Simulation summary

compound & case & theory & remark & ΔE$_{ads}$, reactive, from the gas phase (exothermic < 0) [eV] \\
\hline
HBr adsorbed on bare Cu(111) & coverage 1.14 per nm², reacted: split into Br (on Cu) and H (on Cu), 1 Br-H bond opened & vdW-DF2 & the same calculation in r2SCAN+rVV10 missed its lab check; other products may be lower & -1.13 \\
GaMe3 adsorbed on Si(100)-(2×1), with one H on each dimer atom & coverage 0.85 per nm², reacted: split into GaC2H6 (on Si) and CH3 (on Si), 1 Ga-C bond opened & rev-vdW-DF2//r2SCAN+rVV10 & not checked against measurements; other products may be lower & -0.59 \\
NH3 adsorbed on α-cristobalite SiO2(101) with 4.9 OCH3 per nm² & coverage 0.61 per nm², reacted: split into CH5N (with CH3 from the surface, unbound) and H (on O), 1 N-H bond opened & rev-vdW-DF2//r2SCAN+rVV10 & not checked against measurements; other products may be lower & -0.83 \\
SiH2Cl2 adsorbed on bare anatase TiO2(101) & coverage 0.86 per nm², reacted: split into SiH2Cl (on O and Ti) and Cl (on Ti), 1 Si-Cl bond opened & HSE06-D3//r2SCAN+rVV10 & not checked against measurements; other products may be lower & -1.72 \\
Ta(NMe2)5 adsorbed on bare amorphous InGaZnO4 & coverage 0.86 per nm², reacted: split into TaC8H24N4 (on Ga and O) and C2H6N (on Ga), 1 Ta-N bond opened & RPBE-D3//r2SCAN+rVV10 & not checked against measurements; one small patch, and a learned potential made the glass; other products may be lower & -3.10 \\
NH$_{2}$ adsorbed on germanium (100)-(2×1) with one OH and one H on every dimer, the OH groups lined up on the same side of the row & coverage 0.78 per nm², reacted: NH3 (with H from the surface, unbound) & ωB97M-V//r2SCAN+rVV10 & not checked against measurements; other products may be lower & -2.25 \\
SiMeCl3 adsorbed on bare W(110) & coverage 0.88 per nm², reacted: split into SiCH3 (on W) and 3 × Cl (on W), 3 Si-Cl bonds opened & vdW-DF2 & the same calculation in r2SCAN+rVV10 missed its lab check; other products may be lower & -3.60 \\
trisilylamine adsorbed on fluorinated β-Ga2O3(010), with 2.9 terminal F and 8.7 bridging F per nm² & coverage 0.73 per nm², reacted: split into Si3NH8F (with F from the surface, on Ga) and H (on Ga), 1 Si-H bond opened & r2SCAN+rVV10 & not checked against measurements; the surface is metastable, as it has a lower form; other products may be lower & -1.79 \\
O$_{3}$ on NH-terminated TiN(111), with 1 ML NH in the next-layer N sites & coverage 1.08 per nm², reacted: split into O2H (with H from the surface, on Ti) and O (on Ti), 1 O-O bond opened & rev-vdW-DF2 & not checked against measurements; an idealized termination; other products may be lower & -3.84 \\
CF$_{2}$ on unpassivated, bare Mo(110) & coverage 0.89 per nm², reacted: split into CF (on Mo) and F (on Mo), 1 C-F bond opened & r2SCAN+rVV10 & this method missed its lab check; other products may be lower & -5.26 \\
AlMe3 adsorbed on fluorinated monoclinic HfO2(-111), with 18.3 F per nm² & coverage 0.76 per nm², reacted: split into AlCH3 (on F) and C2H6 (unbound), 2 Al-C bonds opened and 1 C-C bond formed & RPBE-D3//r2SCAN+rVV10 & not checked against measurements; counts from the monomer, though the vapour can be largely dimers; the surface is metastable, as it has a lower form; other products may be lower & -1.27 \\
Sn(NMe2)4 adsorbed on bare Si0.5Ge0.5(100), with buckled dimers (p(2×2)) & coverage 0.82 per nm², reacted: split into SnC6H18N3 (on Ge and Si) and C2H6N (on Si), 1 Sn-N bond opened & rev-vdW-DF2//r2SCAN+rVV10 & the same calculation in r2SCAN+rVV10 missed its lab check; one random arrangement of the alloy; other products may be lower & -4.66 \\
SiHCl$_{3}$ on Ru(0001) precovered with 0.25 ML O in hcp sites, (2×2) cell & coverage 0.99 per nm², reacted: split into SiCl2 (on O and Ru), H (on Ru) and Cl (on Ru), 1 Si-H and 1 Si-Cl bonds opened & rev-vdW-DF2 & not checked against measurements & -2.68 \\
HCl adsorbed on hydroxylated wurtzite ZnO(0001), with 5.6 bridging OH per nm² & coverage 0.92 per nm², reacted: split into Cl (on Zn) and H (on O), 1 Cl-H bond opened & HSE06-D3//r2SCAN+rVV10 & not checked against measurements; the slab has an unscreened polarization field & -2.51 \\
atomic N adsorbed on a free monolayer of WS2 & coverage 0.72 per nm², reacted: NS (with S from the surface, on W) & ωB97M-V//r2SCAN+rVV10 & not checked against measurements; other products may be lower & -2.58 \\
hexafluoroacetylacetone (enol) adsorbed on β-Si3N4(0001) with 6.0 NH2 and 6.0 NH per nm² & coverage 0.67 per nm², reacted: split into C5HO2F6 (unbound) and H (on N), 1 O-H bond opened & r2SCAN+rVV10 & not checked against measurements; other products may be lower & -1.30 \\